Computed values

Formula; Symmetry; System; Theory; Remark; Result
SrTiO3 perovskite; -; (001) film at +3% biaxial strain, space group Ima2, pseudocubic axes a ≤ b, single domain at 0 K and fixed strain; DFT (LDA); "the same calculation in r2SCAN+rVV10 missed its lab check; the cell is polar, so this may be a frozen ferroelectric's response; omits the quantum motion that keeps real SrTiO3 non-polar"; "directionally averaged static relative permittivity εr 55.2; static relative permittivity along the film normal 61.7; εa(0) 52.0; b-axis static k value 52.0; static permittivity εc 61.7"
polar orthorhombic (Pca21) ZrO2 with Sc on 6.25% of the cation sites and compensating vacancies on 1.56% of the O sites; -; (111) film at -2% biaxial strain, one quasi-random Zr30Sc2O63 cell, single domain, axis 1 the long one and 3 along the polarization as counted from fluorite; DFT (LDA); not checked against measurements; "piezoelectric constant e33 -2.14 C/m2; piezoelectric constant e31 -0.49 C/m2; piezoelectric constant e32 -1.81 C/m2; piezoelectric constant e15 -0.05 C/m2; piezoelectric constant e24 0.81 C/m2"
α-cristobalite SiO2(101) with 4.9 single silanols per nm²; -; "reaction Hf-O-H* + ZnEt2 → Hf-O-ZnEt* + C2H6 (next cycle's ligand exchange; following O-H* + HfCl4 → O-HfCl3* + HCl and then O-HfCl3* + H2O → O-HfCl2(OH)* + HCl and then O-HfCl2(OH)* + H2O → O-HfCl(OH)2* + HCl and then O-HfCl(OH)2* + H2O → O-Hf(OH)3* + HCl; the grafted Hf is bonded to one O and one OH of the surface), 1.63 nm² cell"; transition-state theory on ωB97M-V//r²SCAN+rVV10; r2SCAN+rVV10 missed its lab check on barriers; "log10 of the rate in s⁻¹ per unoccupied site for gas-phase reactant at 1 Torr crossing the barrier at 100 °C -2.4; log10 of the rate in s⁻¹ per unoccupied site for gas-phase reactant at 1 Torr crossing the barrier at 200 °C -1.7; log10 of the rate in s⁻¹ per unoccupied site for gas-phase reactant at 1 Torr crossing the barrier at 300 °C -1.3; log10 of the rate in s⁻¹ per unoccupied site for gas-phase reactant at 1 Torr crossing the barrier at 400 °C -1.0; log10 k_ads→TS (k in s⁻¹) at 100 °C 0.6; log10 k_ads→TS (k in s⁻¹) at 200 °C 3.2"
electron-impact ion-pair formation of Fe⁺ and S⁻ from gas-phase FeS; -; -; CCSD(T)//ωB97X-D3(BJ); "not checked against measurements; a ground state's spin is unsure"; thermochemical reaction threshold ΔE(0 K) 8.90 eV
baddeleyite-type hafnia; -; C at the Hf position, in the growth that favours it most, with chemical potentials relative to the elements of -1.89 eV for C and -9.21 eV for Hf; r²SCAN with HSE06 band edges; "an unsure finite-size correction; not checked against measurements"; formation energy in the -4 charge state with the Fermi level at the valence band maximum 20.07 eV
reaction C2* → 2 C* on Si-terminated MnP-type RhSi(011) (axes b < a < c); -; -; harmonic transition-state theory on optB88-vdW//rev-vdW-DF2; "the same calculation in rev-vdW-DF2 missed its lab check on barriers; the surface itself rearranges"; "log10 of the forward rate constant in s⁻¹ at 200 °C -14.0; log10 of the forward rate constant in s⁻¹ at 300 °C -9.3; log10 of the forward rate constant in s⁻¹ at 400 °C -5.9; log₁₀(k_−1/s⁻¹), reverse step, per site with θ = 1 for each reacting adsorbate, T = 300 °C 2.3"
amorphous InGaZnO4 of low density (5.53 g/cm³); -; "O atom (bonded to 1 In and 2 Ga; 3.89 Å from the defect) at an O vacancy holding one H (charge +1; as H on metal; the missing O was bonded to 3 In and 1 Zn; nearest metals In at 1.8 Å, In at 2.5 Å, In at 2.8 Å, In at 2.9 Å and Zn at 3.0 Å)"; DFT-r2SCAN; "such values missed their lab check; a learned potential made the glass"; "¹⁷O quadrupole coupling constant (C_Q) 6.17 MHz; EFG asymmetry parameter η 0.26"
β-silicon carbide; -; Au at the C position, charge +3, no free-carrier scattering, 1e20 defects/cm³, 300 K, relaxation-time approximation; r²SCAN + T-matrix and Boltzmann transport; "this method missed its lab check on dopants that give free carriers; the defect's scattering is probably a little low"; "phonon frequency at 50% cumulative lattice thermal conductivity 5.5 THz; cutoff phonon mean free path for 50% accumulation of κ_lat 160 nm"
initially bare NiSi(010), in the setting Pnma, whose b is the shortest axis, after adsorbing 3.5 Br per nm²; -; 1.13 nm² cell; r²SCAN+rVV10; "a rebuilt layer, which a real surface needn't reach; the starting surface has a lower form"; "electron work function 5.18 eV; ΔΦ relative to the unmodified surface 0.39 eV"
lone Ir ad-atom on Ag(111); -; -; RPBE; the same calculation in r2SCAN+rVV10 missed its lab check on barriers; minimum activation energy for surface diffusion by hopping 0.005 eV
isolated Ir⁰–Tl⁰ atom pair; -; lowest electronic state found, relative to the separate atoms; scalar-relativistic ωB97M-V; not checked against measurements; "two-body interaction energy at 1 Å separation 361.3 eV; two-body interaction energy at 1.1 Å separation 231.0 eV"
unsupported 6-cation-layer Hf0.5Zr0.5O2 (110) slab cleaved from the tetragonal P42/nmc phase; -; indexed on a 3.6 × 3.6 × 5.2 Å cell, Hf and Zr in alternate planes, with 1 × (O added as a peroxide) on each face per 26 Å² cell; r²SCAN+rVV10; "the same calculation in HSE06 missed its lab check; it may have no barrier to the lower form; only metastable; the k-mesh can miss a band edge"; "E_vac − E_VBM(bulk) on the side with the higher vacuum level 8.00 eV; ionization energy (IE) from the bulk VBM to the lower of the two faces' vacuum levels 7.92 eV"
shorted Hf0.5Zr0.5O2-based FeCAP (Pca21 phase, (111) orientation) with Pt(111) electrodes; -; 6 cation planes thick, ordered alloy, fcc Pt strained to fit the film, abrupt single-domain model, polarization counted from cubic fluorite, polarized from bottom to top, with one O vacancy in the outermost layer at the bottom interface, one per 45 Å², neutral cell; r²SCAN+rVV10; "not checked against measurements; an electrode reconstructed"; "vacancy formation energy E_f (O2 reference at 0 K, no correction) 2.53 eV; electron donation from the defect to the bottom electrode (BE) atoms by Bader partitioning 0.96; number of electrons accepted from the defect by the atoms of the top electrode itself, from Bader charge analysis 0.01"
the aqueous cleavage of the Si-Ge bond of Si(OSiH3)2(GeH3)-GeH3 (a cluster model of SiGe under its native oxide) by OH⁻; -; 3 further explicit waters, etchant at 1 mol/L, associative path; r²SCAN-D4/SMD//B3LYP-D4; this method missed its lab check; "Gibbs free energy of the reactant complex relative to the separated reactants at 25 °C 32.9 kJ/mol; activation free energy ΔG‡ from the isolated reactants to TS1 at 25 °C (H transfer with formation of the Si-O bond) 31.6 kJ/mol; Gibbs free energy at 25 °C of adduct intermediate Int1 referenced to the infinitely separated reactants -4.3 kJ/mol; G_rel of intermediate 2 after bond scission and attachment of a new group to the center (25 °C, reference: separated reactants) -37.7 kJ/mol; ΔG‡ for H transfer via TS3 measured from the separated reactants at 25 °C -38.4 kJ/mol; product-complex free energy at 25 °C, referenced to the free reactants -114.5 kJ/mol"
GeHF2 + Cl channel of gas-phase GeHF2Cl dissociation; -; -; CCSD(T)//ωB97X-D3(BJ); not checked against measurements; bond dissociation energy (BDE) at 0 K 4.17 eV
fcc Al(111) under a thin melt-quenched SiC layer; -; layer of 43 atoms per nm², mean of 2 samples, 111 Å² surface cell; DFT-r2SCAN; "not checked against measurements; a learned potential made the layer"; "fraction of reflected electrons with conserved in-plane wavevector 0.15; fraction of electrons undergoing interband reflection 0.12"
a-Si2N2O surface with 1.7 NH2 nm⁻², 3.4 OH nm⁻² and 3.4 NH nm⁻²; -; reaction O-H* + PH3 → O-PH2* + H2, 1.18 nm² cell; r²SCAN+rVV10; "one patch of a glass that a learned potential made; the slab has a lower form"; "q_Bader of the reacting O atom at the transition state -1.47 e; q_Bader of the reacting P atom at the transition state 1.58 e"
InAl7N8; Cm; interstitial As, an ordered alloy; DFT-HSE06; "a lower state may be missing; the host's gap may be too narrow; this method missed its lab check"; "transition level (3+/+) above Ev 1.58 eV; transition level (3+/+) below Ec 2.97 eV; donor level (+/0) above Ev 2.09 eV; donor level (+/0) below Ec 2.46 eV"
amorphous Ga-Zn oxide (Ga:Zn = 2:1); -; "Ga atom (neighbours O at 1.79, 1.82, 1.86 and 1.88 Å; nearest metal Ga at 3.10 Å; 4.55 Å from the defect) at an O vacancy (charge +1; the missing O was bonded to 2 Ga and 2 Zn; nearest metals Ga at 1.8 Å, Zn at 2.1 Å, Ga at 2.4 Å, Zn at 2.5 Å and Ga at 3.4 Å)"; HSE06 on r²SCAN geometries; "not checked against measurements; a learned potential made the glass; this method's Ga and In couplings were 30 to 70% too small in two measured radicals; the isotropic part lacks core polarization; this form is never the stable one in HSE06"; "A_iso(⁶⁹Ga) 58.0 MHz; principal hyperfine parameter Aii(⁶⁹Ga), smallest by absolute value 55.1 MHz; ⁶⁹Ga HFC tensor principal value of intermediate magnitude 55.4 MHz; ⁶⁹Ga hyperfine coupling Azz (largest-magnitude principal value) 63.6 MHz"
aqueous conversion of [Ce(C2H4NO2)(H2O)7]²⁺ (tricapped trigonal prismatic, doublet, ligand bound by 2 carboxyl O) to [Ce(C2H4NO2)(H2O)6]²⁺ (dodecahedral, doublet, ligand bound by 1 amine N and 1 carboxyl O); -; "balanced by liquid water; ligand, in any protonation state: glycinate"; ωB97M-V/SMD//B3LYP-D4 with no outer waters; not checked against measurements; standard-state Gibbs free energy change (25 °C) -2.8 kJ/mol
lone Hf atom on a substrate-free pristine 1H-WS2 single layer; -; -; r²SCAN+rVV10; "this method missed its lab check; a lower state that displaces an atom of the sheet isn't counted"; "E_sheet + E_free atom − E_sheet+atom at the most stable site 2.17 eV; energy at the most stable site relative to bulk Hf 4.52 eV"
gas-phase reaction Ga(vinyl)Cl2 → GaHCl2 + C2H2; -; -; r²SCAN-D4//PBE0-D3(BJ); not checked against measurements; HTS − H_reactants at 298 K, single step 242.8 kJ/mol
H-terminated Si0.5Ge0.5(100)-(2×1) (one H per dimer atom); -; recoil ejection of SiH from the surface, kick along the outward normal to the group SiH as a whole, which has 3 Si-Ge bonds to the surface and whose Si lies 1.47 Å below the highest atom, 1.22 nm² cell at 0 K, one trajectory after a recoil of 8.318 eV; r²SCAN molecular dynamics; -; "mag. moment on the SiH (atomic spheres, 86.1 fs) 0.15 μ_B; mag. moment on the SiH (atomic spheres, 107.34 fs) 0.12 μ_B; mag. moment on the SiH (atomic spheres, 138.43 fs) 0.26 μ_B"
an isolated pair of neutral Xe and Ba atoms; -; lowest electronic state found; scalar-relativistic r²SCAN; -; "HOMO energy at 2.4 Å -2.76 eV; HOMO energy at 2.6 Å -2.76 eV; HOMO energy at 2.8 Å -2.77 eV; HOMO energy at 3 Å -2.80 eV; HOMO energy at 3.25 Å -2.85 eV; HOMO energy at 3.5 Å -2.92 eV"
amorphous-phase Ga2O3; -; "O atom (of a hydroxyl; neighbours Ga at 1.88 Å (which has 4 O), Ga at 2.08 Å (5 O); H at 0.977 Å; 0.98 Å from the defect) at interstitial H (charge +1; as a hydroxyl; nearest metals Ga at 2.4 Å, Ga at 2.5 Å, Ga at 2.5 Å, Ga at 2.7 Å and Ga at 2.8 Å)"; HSE06 on r²SCAN geometries; "such values missed their lab check; a learned potential made the glass"; "¹⁷O quadrupole coupling constant (C_Q) 6.42 MHz; EFG asymmetry parameter η 0.61"
HCHO* → HCO* + H* on the Si-terminated Mo3Si(110) surface; -; -; r²SCAN+rVV10//rev-vdW-DF2; the same calculation in rev-vdW-DF2 missed its lab check; "transition-state energy relative to the adsorbed reactant 0.62 eV; ETS − E(gas-phase reactant) -0.76 eV"
Be-alloyed rock-salt MgO containing 4 Be in place of Mg per 16 formula units; -; one quasi-random cell, (001) film at +1% biaxial strain, space group P1, pseudocubic axes a ≤ b; DFT-PBEsol; "not checked against measurements; includes local shifts around the defects"; "mean polar displacement Δ_Mg along a 0.052 Å; average polar displacement of Mg along b 0.056 Å; mean Mg polar displacement along the c axis 0.069 Å; polarization P from ionic displacements and formal charges 51.4 μC cm⁻²"
loss of one F atom from adsorbed CF2C(O)O to the Ru(0001) surface, leaving CFC(O)O* and F*; -; -; optB88-vdW//rev-vdW-DF2; the same calculation in rev-vdW-DF2 missed its lab check; transition-state energy relative to the adsorbed reactant 0.41 eV
diamond cubic silicon; -; B substitutional, charge -1, no free-carrier scattering, 1e20 defects/cm³, 300 K, relaxation-time approximation; PBEsol (partly with r²SCAN force constants) + T-matrix and Boltzmann transport; the same calculation in r2SCAN missed its lab check on dopants that give free carriers; "phonon frequency at 50% cumulative lattice thermal conductivity 1.9 THz; cutoff phonon mean free path for 50% accumulation of κ_lat 1000 nm"
gaseous SO2F2; -; name: sulfuryl fluoride; ωB97M-V//ωB97X-D3(BJ); -; adiabatic electron affinity Eea 1.24 eV
cleavage of the Ge-H bond in GeH(GeH3)F-H (Ge cluster model) by aqueous OH⁻; -; 3 further explicit waters, etchant at 1 mol/L, an alternative to the lowest path found, associative path; r²SCAN-D4/SMD//B3LYP-D4; "this method missed its lab check; rough, as a constrained structure stands in for a saddle; ωB97M-V's barriers for Ge and SiGe are far above those from measured etch rates"; overall free-energy barrier ΔG‡ (25 °C, largest climb from the reactants or any earlier minimum) 84.6 kJ/mol
regular Si-N bond near the interface of Si2N2O on Si(001); -; 2.2 Å into the amorphous Si2N2O from interface 1, total charge 0, reaction: Si-N + H2 → Si-H + H-N; RPBE; "one path at one site in one model; not checked against measurements"; "ΔE‡ (forward) 0.90 eV; back-reaction barrier, Eb,rev 1.49 eV; energy of reaction (final minus initial state) -0.59 eV"